Computed values

1T-TaS₂ (+2.4% biaxial strain in the (0001) plane) was studied in TM, where its N(E) within ~0.2 eV of EF equals 0.601 states/eV per atom and its Fermi velocity averaged over the Fermi surface equals 4.698 10⁵ m/s. Fe₂Mn₂Al intermetallic (R-3m) was studied in DFT (LDA), where its total magnetic moment per atom equals 1.7 Bohr magnetons per atom. Within WC, Ni₃Zn₃Al intermetallic (R-3m) (remark: doubtful) is found to have a N(E) within ~0.2 eV of EF of 0.352 states/eV per atom. Nb₃Mo₃Al₂C₄ (niobium molybdenum aluminum carbide) (P3m1) was studied in PET-MAD-S 1.6 (machine-learned potential), where its mean atomic volume equals 13 Å³/atom. CdHg2ZnTe4 (P3m1) was studied in DFT (LDA), where its mean atomic volume equals 32 Å³/atom. Cu3Si2 (R-3m) was studied in TM, where its N(E) within ~0.2 eV of EF equals 0.267 states/eV per atom. Within EAM (force field), TaMo₇ intermetallic (Im-3m) is found to have a mean atomic volume of 16 Å³/atom. Within DFT-r2SCAN, LaAlGa₂O₆ (lanthanum aluminum gallium oxide) (R-3) is found to have a formation enthalpy of -2.8 eV atom⁻¹. LaYCo intermetallic (Immm) was studied in DFT-r2SCAN, where its mean atomic volume equals 26 Å³/atom. Lu3ScC2Cl4 (Pm) was studied in rVV10 (remark: doubtful: it relaxed to a cell whose proportions differ from the given one's by over 8%), where its hole effective mass mh* harmonically averaged over directions equals 0.908 m0, its Voigt–Reuss–Hill shear modulus equals 27.64 GPa, its modulus of elasticity (Hill average) equals 69.30 GPa, its maximum phonon frequency at Γ (simulation cell) equals 550.9 1/cm, its mixing enthalpy with respect to R-3m Lu₂CCl₂ and R-3m Sc₂CCl₂ equals 6.112 meV/atom and its νH equals 0.254. Within OFR2, AgNiP (silver nickel phosphide) (P4/nmm) is found to have a N(E) within ~0.2 eV of EF of 0.713 states/eV per atom. Within DFT-r2SCAN, RbK₂LaBr₆ (rubidium potassium lanthanum bromide) (R3) is found to have an ε(0) of 5.